DFT results

PBE0-D3(BJ)/SMD//B3LYP-D4 gives peroxyacetic acid/HF oxidation of the Ge-H bond in the SiGe cluster model GeH2(SiH3)-H, in water (one-step oxidation mechanism, with 3 additional explicit waters, etchant as a preformed complex at 1 M) (remark: this method missed its lab check; the change with temperature is unreliable; B3LYP-D4 and ωB97M-V disagree, so the saddle may be misplaced; ωB97M-V's barriers for Ge and SiGe are far above those from measured etch rates) a per-bond log10 TST rate (rate in s⁻¹) for 1 M preassociated etchant at T = 80 °C of -3.1.

ωB97M-V/C-PCM//B3LYP-D4 predicts that the aqueous oxidation of the Al-N bond of AlCl2(H2O)-NH2 (a cluster model of AlN) by H2O2 (3 further explicit waters, etchant at 1 mol/L, multistep oxidation) (remark: this method missed its lab check; the change with temperature is unreliable; B3LYP-D4 and ωB97M-V disagree, so the saddle may be misplaced; probably too high, as this functional overestimates saddles with a long O-O bond; the metal has fewer neighbors than in many solids, so may react far more easily than its film; the metal may hold too few waters; ωB97M-V's barriers on metals are below measured ones) has a log10 k (Eyring, per bond, k in s⁻¹, 80 °C, 1 M etchant) of -12.3.

PBE0-D3(BJ)/SMD//B3LYP-D4 predicts that the SiH3-SiH3 silicon cluster model with its Si-Si bond oxidized by H2O2 in aqueous solution (1 further explicit water, etchant at 1 mol/L, one-step oxidation) (remark: this method missed its lab check; the change with temperature is unreliable) has a log10 k (Eyring, per bond, k in s⁻¹, 80 °C, 1 M etchant) of -7.8.

ωB97M-V/C-PCM//B3LYP-D4 gives H3O⁺-mediated hydrolytic rupture of the Hf–N bond of the oxidized hafnium nitride surface model HfF3-NHHf(OH)3 in aqueous acid (hydrolytic pathway, 1 M etchant, 3 added explicit waters) (remark: this method missed its lab check; the change with temperature is unreliable; the metal has fewer neighbors than in many solids, so may react far more easily than its film; the metal may hold too few waters; ωB97M-V's barriers on metals are below measured ones; forms with a further bridge, which can be much lower, were left out) a log10 k (Eyring, per bond, k in s⁻¹, 80 °C, 1 M etchant) of 0.5 and a log10 k (Eyring, per bond, k in s⁻¹, 160 °C, 1 M etchant) of 2.9.

LC-ωPBE-D3(BJ)/SMD//B3LYP-D4 predicts that the aqueous oxidation of the Si-H bond of Si-H on the dimer of a nine-atom cage cut from Si(100) and capped with H (a cluster model of silicon) by H2O2 with F⁻ (3 further explicit waters, etchant at 1 mol/L, its parts already together, multistep oxidation) (remark: this method missed its lab check; the change with temperature is unreliable) has a per-bond log10 TST rate (rate in s⁻¹) for 1 M preassociated etchant at T = 80 °C of -11.5.

r2SCAN-D4/SMD//B3LYP-D4 predicts that N(CH3)4⁺-assisted Si–Ge cleavage by aqueous OH⁻ in the SiH(OH)2-GeH3 model of SiGe (reactants plus 3 explicit H2O, preformed etchant complex conc. 1 M, associative mechanism) (remark: this method missed its lab check; the change with temperature is unreliable; ωB97M-V's barriers for Ge and SiGe are far above those from measured etch rates) has a per-bond log10 TST rate (rate in s⁻¹) for 1 M preassociated etchant at T = 80 °C of 6.0.

PBE0-D3(BJ)/SMD//B3LYP-D4 predicts that the aqueous cleavage of the Si-Si bond of SiH(OH)-SiH2 in the ring SiH(OH)(SiH2)5 (a cluster model of amorphous silicon) by OH⁻ (3 further explicit waters, etchant at 1 mol/L, associative path) (remark: this method missed its lab check; the change with temperature is unreliable) has a log10 k (Eyring, per bond, k in s⁻¹, 80 °C, 1 M etchant) of 3.6.

PBE0-D3(BJ)/SMD//B3LYP-D4 predicts that the aqueous cleavage of the Si-Si bond of SiF3-SiH2PH2 (a cluster model of phosphorus-doped silicon) by F⁻ (1 M etchant, 3 more waters treated explicitly, associative channel) (remark: this method missed its lab check; the change with temperature is unreliable) has a log10 k (Eyring, per bond, k in s⁻¹, 80 °C, 1 M etchant) of 2.8.